Calculated properties

| Crystal | System | Functional | Remark | Initial-state ΔBE(Zn 1s) vs. the Zn mean in the defect-free film [eV] | Initial-state Zn 1s core-level shift (CLS) from the same atom's binding energy in the pristine structure [eV] |
|---|---|---|---|---|---|
| amorphous gallium zinc oxide with an atomic Ga:Zn ratio of 1:2 | Zn atom (bonded to 4 O; 3.92 Å from the defect) at an O vacancy with one H 2.6 Å away (charge -1; as H on metal; the missing O was bonded to 4 Zn; the metals nearest to the vacant site are Zn at 1.5 Å, Zn at 1.6 Å, Zn at 1.8 Å, Zn at 2.1 Å and Zn at 3.5 Å) | r²SCAN | not checked against measurements; a learned potential made the glass; metals trap two of the electrons, and in HSE06 such forms are almost never as stable as charge +1; without the cell's charged background, about 0.2 eV higher per unit of positive charge; with the core hole its sign may differ | 0.05 | -0.12 |
| amorphous gallium zinc oxide with an atomic Ga:Zn ratio of 1:5 | Zn atom (bonded to 4 O; 3.01 Å from the defect) at an O vacancy holding one H (charge +1; as H on metal; the missing O was bonded to 2 Ga and 1 Zn; nearest metals Ga at 1.9 Å, Ga at 2.0 Å, Zn at 2.6 Å, Zn at 3.0 Å and Zn at 3.4 Å) | r²SCAN | not checked against measurements; a learned potential made the glass; without the cell's charged background, about 0.2 eV higher per unit of positive charge; with the core hole its sign may differ | 0.15 | 0.26 |
| amorphous indium zinc oxide with an atomic In:Zn ratio of 1:5 | Zn atom (bonded to 5 O; 3.47 Å from the defect) at interstitial H (charge -1; as H on metal; nearest metals Zn at 1.7 Å, In at 1.9 Å, Zn at 2.7 Å, Zn at 2.8 Å and Zn at 3.0 Å) | r²SCAN | not checked against measurements; a learned potential made the glass; usually not the lowest form at this charge; includes a lasting rearrangement of the glass; without the cell's charged background, about 0.2 eV higher per unit of positive charge; with the core hole its sign may differ | -0.33 | -0.06 |